Computed values

1. monoclinic Pd10Mn(001) slab (C2/m), thickness t = 11.8 Å: GGA-PBEsol nearest-neighbor distance averaged over all atoms 2.662 Å, film thickness measured between the outermost atomic centers 10.89 Å, smallest interatomic separation 2.557 Å
2. orthorhombic PbCa4GeO8 (Cmmm): GGA-PBEsol (remark: doubtful: it relaxed to a cell whose proportions differ from the given one's by over 8%) average electron effective mass 0.45 mₑ
3. tetragonal Au3Nb2(110) slab (I4/mmm), thickness t = 4.1 Å: HSE (remark: doubtful: it includes the strain energy of another functional's geometry) surface energy 1.66 J m⁻²
4. tetragonal InPt4(100) slab (I4/m), thickness t = 12.5 Å: HISS (remark: doubtful: it includes the strain energy of another functional's geometry) surface energy 1.77 J m⁻²
5. rhombohedral Ni5Mg3O8 (R-3m): r2SCAN+rVV10 (remark: not the ground state) largest local magnetic moment (spin contribution) 1.701 μ_B
6. tetragonal In3AuPd4 (P4/mmm): mBEEF mean density of states in a window of roughly ±0.4 eV centred on EF 0.356 states/eV per atom
7. hexagonal Cu3Pd3Cr(0001) slab (P6_3/m), thickness t = 6.6 Å: PBEsol+DMFT (remark: not the ground state) largest paramagnetic-state d-shell local moment at long times 4.416 μ_B, maximum short-time (τ = 0) d-shell moment 4.488 μ_B
8. orthorhombic Zn3PdSr4 (Pmm2), zinc-site aluminum (AlZn) (site 3 of 3), 1 of 12 replaced: HSE mean density of states in a window of roughly ±0.4 eV centred on EF 0.581 states/eV per atom